Computed values

Q: What does B3LYP-D4/C-PCM give for aqueous Ge–O bond hydrolysis in the SiGe oxide cluster model Ge(OH)3-OSi(OH)3 (microsolvated by 3 additional waters, in pure water, associative channel) (remark: this method missed its lab check)?
A: The increase in Gibbs energy at 25 °C across the pair of points setting the barrier in ωB97M-V is 37.5 kJ mol⁻¹.

Task: estimate the B3LYP-D4/C-PCM result for the aqueous cleavage of the In-O bond of In(OH)2(H2O)-OGa(OH)2(H2O) (a cluster model of an oxide of In, Ga, Zn or Sn, such as IGZO or ITO) by oxalic acid (plus 3 explicit H2O, etchant conc. 1 M, route beginning with attachment of the incoming group to the metal) (remark: this method missed its lab check; the metal has fewer neighbors than in many solids, so may react far more easily than its film; the metal may hold too few waters; ωB97M-V's barriers on metals are below measured ones; forms with a further bridge, which can be much lower, were left out).
Answer: increase in Gibbs energy at 25 °C across the pair of points setting the barrier in ωB97M-V 59.4 kJ mol⁻¹

Task: estimate the B3LYP-D4/C-PCM result for the aqueous oxidation of the Si-H bond of Si-H on the dimer of a nine-atom cage cut from Si(100) and capped with H (a cluster model of silicon) by peracetic acid (one-step oxidation, [etchant] = 1 M, 3 extra explicit H2O) (remark: this method missed its lab check; B3LYP-D4 and ωB97M-V disagree, so the saddle may be misplaced).
Answer: increase in Gibbs energy at 25 °C across the pair of points setting the barrier in ωB97M-V 99.2 kJ mol⁻¹

Q: What does B3LYP-D4/C-PCM give for the aqueous cleavage of the Ge-Ge bond of Ge(GeH3)(OH)2-GeH3 (a cluster model of germanium) by NH2O⁻ (3 further explicit waters, etchant at 1 mol/L, associative path) (remark: this method missed its lab check; ωB97M-V's barriers for Ge and SiGe are far above those from measured etch rates)?
A: The increase in Gibbs energy at 25 °C across the pair of points setting the barrier in ωB97M-V is 83.4 kJ mol⁻¹.

Q: What does B3LYP-D4/C-PCM give for Ga–As bond cleavage in Ga(OH)2(H2O)-AsH2 (a cluster model of GaAs) by H3PO4 in aqueous solution (plus 4 explicit H2O, etchant conc. 1 M, route beginning with attachment of the incoming group to the metal) (remark: this method missed its lab check; the metal has fewer neighbors than in many solids, so may react far more easily than its film; the metal may hold too few waters; ωB97M-V's barriers on metals are below measured ones)?
A: The increase in Gibbs energy at 25 °C across the pair of points setting the barrier in ωB97M-V is 68.0 kJ mol⁻¹.

Task: estimate the B3LYP-D4/C-PCM result for the aqueous cleavage of the Si-O bond of Si(OH)3-OSiH3 (a cluster model of SiO2) by NH3 (3 further explicit waters, etchant at 1 mol/L, associative path) (remark: this method missed its lab check).
Answer: increase in Gibbs energy at 25 °C across the pair of points setting the barrier in ωB97M-V 107.0 kJ mol⁻¹

Task: estimate the B3LYP-D4/C-PCM result for Ge-Ge bond oxidation by aqueous peracetic acid (Ge cluster model GeH(GeH3)F-GeH3) (3 additional explicit water molecules, 1 M etchant, stepwise oxidation) (remark: this method missed its lab check; ωB97M-V's barriers for Ge and SiGe are far above those from measured etch rates).
Answer: increase in Gibbs energy at 25 °C across the pair of points setting the barrier in ωB97M-V 102.8 kJ mol⁻¹

Q: What does B3LYP-D4/C-PCM give for the aqueous oxidation of the Si-Si bond of Si(SiH3)(PH2)(OH)-SiH3 (a cluster model of silicon with phosphorus) by HO2⁻ (3 further explicit waters, etchant at 1 mol/L, multistep oxidation) (remark: this method missed its lab check)?
A: The increase in Gibbs energy at 25 °C across the pair of points setting the barrier in ωB97M-V is 44.8 kJ mol⁻¹.